Formula & Case & Functional & Remark & Result \\
\hline
silicon (100) surface (2×1) whose dimers each carry one hydrogen atom and one NH$_{2}$ group, with all the groups on the same side of the row & O atom (in CO2; bonded to C) of reacted CO2 (inserted into a surface Si-Si bond), surface coverage 0.85 nm⁻² & HSE06 ΔSCF on r2SCAN+rVV10 geometries & other products may be lower; less sure, as electrons probably drifted into a level that the hole pulls down & binding energy E$_{b}$ of the oxygen 1s level with respect to the vacuum level of the surface without adsorbates (calibrated to one measured line) 535.28 eV \\
hydroxylated anatase TiO2(001), with 4.7 terminal OH per nm² & O atom (in C2H4O; bonded to C, and to Ti of the surface) of reacted MeCHO (turned into C2H5O2 (with OH from the slab, on Ti)), coverage 0.78 per nm² & r2SCAN ΔSCF on r2SCAN+rVV10 geometries & the real surface's full reconstruction is left out; other products may be lower & binding energy E$_{b}$ of the oxygen 1s level with respect to the vacuum level of the surface without adsorbates (calibrated to one measured line) 536.51 eV; O 1s chemical shift referenced to the substrate's own O 1s line 0.86 eV; initial-state part of BE(O 1s) − BE(substrate O 1s) 0.02 eV; final-state (screening) contribution to the O 1s binding energy shift from the substrate line 0.84 eV \\